## amorphous Ga-Zn-O with Ga:Zn = 1:5, Zn atom (bonded to 4 O; 2.99 Å from the defect) at interstitial H (charge -1; as H on metal; nearest metals Zn at 1.6 Å, Zn at 1.7 Å, Zn at 2.4 Å, Zn at 2.4 Å and Zn at 3.0 Å)
HSE06 on r2SCAN geometries results
remark: such values missed their lab check; a learned potential made the glass; usually not the lowest form at this charge
quadrupole coupling C_Q of ⁶⁷Zn: 27.9 MHz

## amorphous Ga-Zn oxide (Ga:Zn = 1:1), Zn atom (bonded to 4 O; 3.52 Å from the defect) at interstitial H (charge +1; as a hydroxyl; nearest metals Ga at 2.4 Å, Zn at 2.4 Å, Ga at 3.0 Å, Zn at 3.1 Å and Zn at 3.5 Å)
HSE06 on r2SCAN geometries results
remark: such values missed their lab check; a learned potential made the glass
quadrupole coupling C_Q of ⁶⁷Zn: -27.8 MHz

## amorphous In-Zn-O with In:Zn = 1:5, Zn atom (bonded to 4 O; 2.61 Å from the defect) at an O vacancy holding two H (charge 0; as two H on metals; the missing O was bonded to 2 In and 2 Zn; nearest metals Zn at 2.1 Å, Zn at 2.1 Å, In at 2.2 Å, In at 2.8 Å and Zn at 3.2 Å)
LAK on r2SCAN geometries results
remark: such values missed their lab check; a learned potential made the glass
quadrupole coupling C_Q of ⁶⁷Zn: 26.5 MHz

## amorphous Ga-Zn-O with Ga:Zn = 1:2, Zn atom (neighbours O at 1.92, 1.99, 2.06 and 2.27 Å; nearest metal Ga at 2.84 Å; 2.79 Å from the defect) at interstitial H (charge +1; as a hydroxyl; nearest metals Zn at 2.3 Å, Zn at 2.5 Å, Ga at 2.6 Å, Zn at 2.8 Å and Ga at 2.9 Å)
HSE06 on r2SCAN geometries results
remark: such values missed their lab check; a learned potential made the glass; includes a lasting rearrangement of the glass
quadrupole coupling C_Q of ⁶⁷Zn: 32.9 MHz
field-gradient asymmetry η: 0.84